Simulation summary

C13H12O2S2 [P-1] / r2SCAN+rVV10 / mh* at 9° from [101̄]: 2.2 m0 / mh* at 11° from [101]: 5.4 m0 / hole effective mass at 9° from the normal to the ac plane: 20 m0
Sr₆Si₂NCl [Fm3̄m] / r2SCAN+rVV10 shifted to the HSE06 gap / direct-transition absorption coefficient α(589 nm): 35 per μm / ideal solar cell efficiency η (thickness L = 0.5 μm, direct absorption): 13.2 %
lithium tantalum oxide (Li₄TaO₄) [I4/m] / r²SCAN / modulus of elasticity in shear: 43.3 GPa / modulus of elasticity: 111 GPa / Poisson's coefficient ν: 0.28 / density: 4.77 g/cc / modulus of hydrostatic compression: 82.6 GPa / universal elastic anisotropy (AU): 0.88
cesium silver niobium sulfide (Cs₂AgNbS₄) [Fddd] / r2SCAN+rVV10 / EFG Vzz (Cs): 6.95 ×10²¹ V/m² / EFG asymmetry parameter η at the Cs site: 0.97 / absolute value of the nuclear quadrupole coupling constant of cesium: 0.576 MHz / highest zero-field quadrupole resonance frequency of the Cs nuclei: 0.111 MHz / EFG Vzz (Ag): -5.34 ×10²¹ V/m² / EFG asymmetry parameter η at the Ag site: 0.20
hafnium titanium nitride (HfTiN) [Pmn2₁] / r²SCAN / bare Drude plasma energy: 3.70 eV / smallest eigenvalue of the unscreened plasma frequency tensor: 2.92 eV / lowest-energy plasmon: 15.06 eV / total solar absorptance of an opaque surface: 48 % / luminous transmittance of a 10 nm thick film: 26 % / energy width ΔE of the hyperbolic window: 0.00 eV
Ti-Cr-Co compound Ti₂CrCo [P4/mmm] / r²SCAN / dNN(Ti–Co): 2.59 Å / dNN(Ti–Cr): 2.64 Å
cesium hexachloroprotactinate(IV) [Fm3̄m] / r2SCAN+rVV10 / number of 5p electrons per cesium atom in filled states: 6.0 / occupied Cs 5p band center relative to the valence band maximum: -8.96 eV / number of 6d electrons per protactinium atom in filled states: 2.2 / number of 5f electrons per protactinium atom in filled states: 1.8 / occupied Pa 5f band center relative to the valence band maximum: -1.68 eV / number of 3p electrons per chlorine atom in filled states: 5.4
Ti-Mn-Al compound Ti₃Mn₂Al₃ [Immm] / r²SCAN / Fermi-level DOS projected onto Ti 3d orbitals (per eV per Ti atom): 0.90 / Fermi-level DOS projected onto Mn 3d orbitals (per eV per Mn atom): 0.58 / Fermi-level DOS projected onto Al 3p orbitals (per eV per Al atom): 0.21
rubidium potassium magnesium fluoride (Rb₃KMg₂F₉) [P3̄m1] / HSE / maximum absolute site-projected moment within F spheres: 0.16 Bohr magnetons
cesium mercury chloride (CsHg₅Cl₁₁) [C2/m] / r2SCAN+SOC / r²SCAN bandgap including SOC: 3.05 eV
Co-Rh-Ga compound Co₂RhGa₄ [I4/mmm] / r²SCAN / number of 3d electrons per cobalt atom in filled states: 8.0 / centre of gravity of the occupied Co 3d states with respect to the Fermi energy: -2.12 eV / number of 4d electrons per rhodium atom in filled states: 8.4 / centre of gravity of the occupied Rh 4d states with respect to the Fermi energy: -3.36 eV / number of 4s electrons per gallium atom in filled states: 1.0 / centre of gravity of the occupied Ga 4s states with respect to the Fermi energy: -7.64 eV
YBaKB₆O₁₂ [R3] / r2SCAN shifted to the HSE06 gap / E_onset (direct absorption, α = 1/μm): 7.55 eV / theoretical optical absorption onset relative to Eg: 0.51 eV / E_onset (direct absorption, α = 10/μm): 8.34 eV / direct-transition absorption coefficient α(589 nm): 0.00 per μm / ideal solar cell efficiency η (thickness L = 0.5 μm, direct absorption): 0.0 %